Computed values

Q: What does r2SCAN meta-GGA give for InNZr2 (R-3m)?
A: The unscreened free-electron (Drude) plasma energy is 3.90 eV, the lowest unscreened intraband plasma energy over electric-field directions is 3.76 eV, the ħω of the lowest plasmon is 14.73 eV, the αs (opaque sample) is 44 %, the luminous transmittance T_lum for a 10 nm thin film is 21 % and the hyperbolic spectral bandwidth Δ(ħω) is 0.00 eV.

Q: What does r2SCAN meta-GGA give for Mg2Pd2Pt4P (I4/mmm)?
A: The unscreened free-electron (Drude) plasma energy is 3.96 eV, the lowest unscreened intraband plasma energy over electric-field directions is 3.88 eV, the ħω of the lowest plasmon is 16.74 eV, the −ε1/ε2 at 633 nm is 0.29, the αs (opaque sample) is 40 % and the luminous transmittance T_lum for a 10 nm thin film is 29 %.